According to DFT-PBEsol, the (101) facet of Fe-Pt-Al compound Fe₂PtAl₃ (P4/mmm) (11.0 Å film) (remark: doubtful) has a spin polarization near the Fermi level of -5.41 %. According to DFT (LDA), CsVS₂ (cesium vanadium sulfide) (C2/c) (remark: doubtful) has a spin polarization near the Fermi level of -49.91 %. According to DFT-HSE06, the (100) facet of Mn-Au-Zn compound MnAuZn₂ (I4̄m2) (4.0 Å film) (remark: doubtful) has a spin polarization near the Fermi level of 2.83 %. At the LDA+U level, a thin (0001)-oriented layer of Ba (about 14 Å thick, with Eu for the outermost Ba) shows a spin polarization near the Fermi level of 42.32 % and a largest atomic spin magnetic moment of 6.838 Bohr magnetons. At the DFT-HSE06 level, the (101̄0) facet of Rh-Pt-Zn compound RhPt₂Zn (R3̄m) (7.9 Å film) (remark: doubtful) shows a spin polarization near the Fermi level of -31.10 %. According to DFT-r2SCAN, a substitutional vanadium impurity at the Al site in B8 AlAs (1 in 36) has a spin polarization near the Fermi level of 13.64 %, a net magnetic moment of the simulation cell (spin only) of 2.11 Bohr magnetons and a largest atomic spin magnetic moment of 2.140 Bohr magnetons. At the AM05 level, the (110) facet of SrMoF₆ (strontium molybdenum fluoride) (I4/m) (13.0 Å film) shows a spin polarization near the Fermi level of 100 % and a largest atomic spin magnetic moment of 1.699 Bohr magnetons. According to DFT-r2SCAN, a substitutional Cr impurity at the Mo site (Cr_Mo) (next to 4 S and 2 Se) in Mo₂V₂S₃Se₅ (Pm) (1 in 4) has a spin polarization near the Fermi level of -26.02 % and a largest atomic spin magnetic moment of 2.102 Bohr magnetons. According to DFT-r2SCAN, the Dy-Tl compound DyTl₃ (Pm3̄m) (remark: doubtful) has a spin polarization near the Fermi level of -71.68 %. At the DFT-HSE06 level, the (110) facet of Co-Ni-Cu compound CoNi₃Cu₂ (P4mm) (7.0 Å film) (remark: doubtful) shows a spin polarization near the Fermi level of -12.54 %. At the v2-sregTM level, a substitutional Ni impurity at the Fe site (Ni_Fe) in Hf-Fe-Cu compound Hf₃Fe₂Cu (P4/mmm) (1 in 8) (remark: doubtful: the run may have ended in a false, metastable or unconverged electronic or spin state) shows a spin polarization near the Fermi level of 0.58 %, a net magnetic moment of the simulation cell (spin only) of 0.202 Bohr magnetons and a largest atomic spin magnetic moment of 0.177 Bohr magnetons. At the DFT-r2SCAN level, a neutral Co vacancy in Nb2IrCo3 (P63/mmc) (36-atom cell) shows a spin polarization near the Fermi level of -7.84 % and a largest atomic spin magnetic moment of 1.780 Bohr magnetons.